Calculated properties

| crystal | symmetry | case | theory | remark | energy of the overall reaction per atom removed [eV] |
|---|---|---|---|---|---|
| crystalline CoCl₂ | R-3m | etch reaction CoCl2(s) + Hdmae(g) → CoCl(dmae)(g) + HCl(g) (dmae = 2-dimethylaminoethoxide) | HSE06-D3(BJ)//r2SCAN+rVV10 | only r2SCAN+rVV10 has a lab check's verdict; its electronic state is in doubt | 2.34 |
| fluorinated (110)-oriented rutile SnO₂ with a surface fluorine concentration of 9.3 atoms nm⁻² | - | reaction Sn* + 4 F* + 3 HCOOH(g) → Sn vacancy + SnF(HCOO)3(g) + 3 HF(g) at a top Sn atom (originally bonded to 5 O and 1 F), surface unit cell of 1.29 nm² | ωB97M-V//r2SCAN+rVV10 | r2SCAN+rVV10 missed its lab check on which materials etch; sensitive to the slab's thickness | 5.49 |
| 5-coordinate surface site on α-AlF₃(011̄2) | - | reaction Al* + 3 F* + 3 CF3COOH(g) → Al vacancy + Al(CF3COO)3(g) + 3 HF(g) at a top Al atom (originally bonded to 5 F), surface unit cell of 1.92 nm² | r2SCAN+rVV10 | this method missed its lab check on which materials etch | 5.62 |
| crystalline LiF | Fm-3m | etch reaction LiF(s) + iPrOH(g) → Li(OiPr)(g) + HF(g) | RPBE//r2SCAN+rVV10 | only r2SCAN+rVV10 has a lab check's verdict | 3.05 |
| bulk ScF3 | Pm-3m | etch reaction ScF3(s) + NMe3(g) → ScF3(NMe3)(g) | ωB97M-V//r2SCAN+rVV10 | only r2SCAN+rVV10 has a lab check's verdict | 2.10 |
| NiF₂(110) slab | - | reaction Ni* + 2 F* + 2 PMe3(g) → Ni vacancy + NiF2(PMe3)2(g) at a top Ni atom (originally bonded to 5 F), surface unit cell of 1.20 nm² | RPBE//r2SCAN+rVV10 | not checked against measurements | 0.33 |
| crystalline LaF₃ | P-3c1 | etch reaction LaF3(s) + 2 CF3COOH(g) → LaF(CF3COO)2(g) + 2 HF(g) | RPBE//r2SCAN+rVV10 | only r2SCAN+rVV10 has a lab check's verdict | 2.31 |
| a-HfOF₂ | - | reaction Hf* + 4 F* + 3 HNMe2(g) → Hf vacancy + HfF(NMe2)3(g) + 3 HF(g) at a top Hf atom (originally bonded to 6 F), surface unit cell of 1.39 nm² | HSE06-D3(BJ)//r2SCAN+rVV10 | r2SCAN+rVV10 missed its lab check on which materials etch; one site of one small amorphous model | 5.82 |
| MnCl₂(101̄4) slab | - | reaction Mn* + 2 Cl* + en(g) → Mn vacancy + MnCl2(en)(g) (en = ethylenediamine) at a top Mn atom (originally bonded to 5 Cl), surface unit cell of 1.58 nm² | rev-vdW-DF2//r2SCAN+rVV10 | not checked against measurements | 0.56 |
| fivefold site of FeF₃(011̄2) | - | reaction Fe* + 3 F* + 2 Sn(acac)2(g) → Fe vacancy + FeF(acac)2(g) + 2 SnF(acac)(g) at a top Fe atom (originally bonded to 5 F), surface unit cell of 1.33 nm² | rev-vdW-DF2//r2SCAN+rVV10 | r2SCAN+rVV10 missed its lab check on which materials etch | 2.40 |
| bulk Fe | Im-3m | etch reaction Fe(s) + 2 CH3COOH(g) → Fe(CH3COO)2(g) + H2(g) | RPBE//r2SCAN+rVV10 | only r2SCAN+rVV10 has a lab check's verdict; its electronic state is in doubt | 1.18 |
| crystalline MgF₂ | P42/mnm | etch reaction MgF2(s) + 2 PEt3(g) → MgF2(PEt3)2(g) | rev-vdW-DF2//r2SCAN+rVV10 | only r2SCAN+rVV10 has a lab check's verdict | 1.87 |
| fivefold site of GaF₃(011̄2) | - | reaction Ga* + 3 F* + THF(g) → Ga vacancy + GaF3(THF)(g) at a top Ga atom (originally bonded to 5 F), surface unit cell of 2.01 nm² | rev-vdW-DF2//r2SCAN+rVV10 | not checked against measurements | 2.44 |
| fluorinated (1̄11) facet of m-ZrO₂ carrying 18.0 F per square nanometre | - | reaction Zr* + 4 F* + 2 SiCl4(g) → Zr vacancy + ZrF2Cl2(g) + 2 SiFCl3(g) at a top Zr atom (originally bonded to 6 F; already out on the surface, 6.4 Å from its lattice site), restructured surface, 1.33 nm² supercell | rev-vdW-DF2//r2SCAN+rVV10 | r2SCAN+rVV10 missed its lab check on which materials etch; the surface has many rebuilt forms, and lower ones may exist; the surface is metastable, as it has a lower form | 1.51 |
| BaF2(111) | - | reaction Ba* + 2 F* + 2 SiI4(g) → Ba vacancy + BaI2(g) + 2 SiFI3(g) at a top Ba atom (originally bonded to 7 F), 1.48 nm² cell | r2SCAN+rVV10 | this method missed its lab check on which materials etch | 4.13 |
| SnF₄(001) slab | - | reaction Sn* + 4 F* + SiBr4(g) → Sn vacancy + SnF3Br(g) + SiFBr3(g) at a top Sn atom (originally bonded to 6 F), surface unit cell of 1.65 nm² | RPBE//r2SCAN+rVV10 | r2SCAN+rVV10 missed its lab check on which materials etch | 0.42 |